When CoNi3Cu2 in P3m1, trigonal (uniaxial strain ∥ [11-20]: -1.2%) is calculated with EAM (force field), the strain energy is 1.076 meV atom⁻¹ and the longitudinal stress in uniaxial tension (+) or compression (−) is -2.600 GPa.
When SrCuMnGe2 in I-4m2, tetragonal (uniaxial strain ∥ [001]: +3%) is calculated with HSEsol (remark: doubtful), the strain energy is 5.046 meV atom⁻¹ and the longitudinal stress in uniaxial tension (+) or compression (−) is 2.767 GPa.
We ran PET-OMat-S (machine-learned potential) on CdHgZn2Te4 in Pm (+1.2% biaxial strain in the (001) plane) and found that its strain energy is 1.976 meV atom⁻¹ and its mean in-plane stress σ_∥ (positive = tensile) is 0.798 GPa.
When TiFe2Al in P4/mmm (-1.5% biaxial strain in the (100) plane) is calculated with EAM (force field), the strain energy is 1.582 meV atom⁻¹ and the mean in-plane stress σ_∥ (positive = tensile) is -1.139 GPa.